We ran OFR2 on Ta₄Sb₂AsP (space group P3̄m1) and found that its heat of formation is -0.17 eV per atom.